compound	case	theory	remark	result
clean Mo(110)	reaction [O]* + MoCp2H2 → H* + [O]MoH(C5H5)2 (MoCp2H2 = bis(cyclopentadienyl)dihydridomolybdenum) at a full inhibitor layer of acetic acid (bound by AcOH → C2H3O* + O* + ½ H2; 3.9 per nm²), less one molecule per cell,, in-plane cell area 1.54 nm²	r2SCAN+rVV10	not checked against measurements	E(separated products) − E(separated reactants) 2.50 eV
the reaction H2O* → OH* + H* on Ru(0001) precovered with 7.9 O per nm²	1.02 nm² cell	optB88-vdW//rev-vdW-DF2	not checked against measurements	reaction energy relative to isolated adsorbed species, without coadsorbate interactions 0.61 eV